Simulation summary

1T-SiTe₂ (P3̄m1) by r2SCAN+rVV10 → interlayer sliding barrier 1.94 meV Å⁻², interlayer sliding barrier (at the harder gap if there are two) 1.94 meV Å⁻²
NdBi₁₁SbOSe₇ (Cm) by r2SCAN meta-GGA → density 7.89 g/cm^3, energy relative to competing phases 84 meV per atom, N(EF) 0.15 per eV per atom
Mg₃Be₈Al₆Ge₂N₁₆ (P3̄m1) by r2SCAN meta-GGA (remark: or more) → highest hole effective mass in any crystal direction 50 mₑ
Sr₃Sn₂O₇ (Cmc2₁), carriers: electrons by HSE06 hybrid DFT → smallest vertical energy difference, up to 5 eV, between the electron band and the next band near the conduction band edge in HSE06 1.80 eV